DFT results

With DFT-r2SCAN, we obtain for a (101̄0) slab of hexagonal Sn₂Ga₃RhY₃ in P6̄2m (slab thickness = 6.2 Å) (remark: doubtful) an electronic DOS in a window of about ±0.2 eV centered on the Fermi energy of 0.585 states/eV per atom.